Computed values

AlB3AsSb3 in No. 25 was studied in r2SCAN+D4, where its E_f equals 0.19 eV/atom.

MgZnHg2SeTe3 in Pmm2 was studied in DFT-HSE06, where its E_f equals -0.56 eV/atom.